Computed values

formula & symmetry & system & method & remark & result \\
\hline
In$_2$Sc$_3$Te$_6$Tl & C2/m & - & MS2 & doubtful: it includes the strain energy of another functional's geometry & formation energy referenced to the R$\bar{3}$m phases of ScInTe$_2$ and ScTlTe$_2$ 0.765 meV/atom \\
Br$_3$Ca$_3$P & Pm$\bar{3}$m & - & LDA & - & calculated minimum direct band gap 1.307 eV \\
In6WO12 & R-3 & -3.6% uniaxial strain along [0001] & PBEsol & without LO-TO splitting & highest optical phonon frequency at Γ 827 cm⁻¹ \\
Si$_6$VW$_2$ & C222 & - & PET-OMat-S (machine-learned potential) & - & G$_{Hill}$ 137.5 GPa; Young's modulus (Voigt–Reuss–Hill average) 336.2 GPa; Poisson's ratio (Voigt–Reuss–Hill average) 0.222; longitudinal wave speed c$_L$ in a polycrystal 6.892 km s⁻¹; transverse sound velocity v$_t$ of the polycrystalline aggregate 4.118 km s⁻¹; elastic-constant Debye temperature T$_D$ 571.9 K \\